| Crystal | Space group | Functional | Result |
|---|---|---|---|
| BaSrAs2 | P-62m, no. 189 | r2SCAN+rVV10 | Sr quadrupolar coupling constant C_Q (absolute value) 14.4 MHz; maximum strontium nuclear quadrupole resonance (NQR) frequency 2.39 MHz |
| Y4NiAl | P21/m | r²SCAN | ħω_p (intraband, unscreened) 2.09 eV; minimum unscreened plasma energy over polarizations 1.82 eV; lowest plasmon frequency 12.61 eV; plasmonic quality factor −ε_1/ε_2 at 633 nm 0.05; total solar absorptance of an opaque surface 44 %; T_lum (film thickness 10 nm) 27 % |
| Tl3DyBi2Se6 | C2/m, no. 12 | r2SCAN+rVV10 | conduction-band effective mass 0.26 m0 |
| Sr4MgNb3O12 | Im-3m, no. 229 | r²SCAN | C_abs/V of a small sphere in water (400–700 nm) 0.64 μm²/μm³; C_abs/V of a small sphere in water (700–1350 nm) 2.6 μm²/μm³ |
| La5YMg4 | P4/mmm | r²SCAN | average volume per atom 33 Å^3/atom |
| Sn3BrCl5 | C2/m, no. 12 | r2SCAN+rVV10 | centroid of the occupied Cl 3p PDOS (E_VBM = 0) -2.98 eV |
| YTi2Ni9 | P4/mmm, no. 123 | r²SCAN | R(450 nm) 64 %; R(550 nm) 64 %; R(633 nm) 64 %; R(650 nm) 65 % |
| Sc5Zr5As6 | Amm2, no. 38 | r²SCAN | resistivity × MFP, worst axis 32.1 ×10⁻¹⁶ Ω m² |
| CH6N5NaO3 | C2/c | r2SCAN+rVV10 | n-type DOS effective mass 6.1 m0; CB effective density of states at 300 K 3.8e+20 per cm³; energy difference between the first and second conduction bands 0.02 eV; effective hole mass 7.2 m0; m*_DOS,h 6.2 m0; effective density of states in the valence band at 300 K 3.9e+20 per cm³ |
| SrCaSnN | Cmcm, no. 63 | r²SCAN | DOS at E_F 0.15 per eV per atom |
| NaHgScBr6 | P-31c, no. 163 | r2SCAN+rVV10 | E_above_hull 34 meV atom⁻¹; E_coh 3.08 eV/atom; ρ_calc 4.67 g/cm3; formation energy E_f calculated with spin–orbit coupling (SOC) -1.410 eV/atom |
| Ag4Au2In3 | P-1 | r²SCAN | CIE L* 89; colour parameter a* 2; color parameter b* 0.00; C* (CIELAB color) 2 |